DFT results

Crystal & Space group & Case & Theory & Calculated band gap [eV] \\
\hline
Se1 Ti1 & P6_3/mmc & +1.2% biaxial strain in the (0001) plane & rev-vdW-DF2 & 0.00 \\